First-principles data

Crystal, Case, Method, Remark, Cu 2p3/2 core-level shift with respect to the substrate line [eV]
pristine Cu2O (111) facet, "surface Cu atom (bonded to O, and to N of the adsorbate; 0.6 Å below the adsorbate-free surface's top heavy atom) beside intact adsorbed aniline, adsorbed at a surface density of 0.81 × 10¹⁴ per cm²", HSE06 ΔSCF on r2SCAN+rVV10 geometries, "its lab check passed, but had no case like this; another termination may be more stable; the surface is metastable, as it has a lower form; includes a rearrangement of the slab; less sure for a transition metal in a compound", 0.47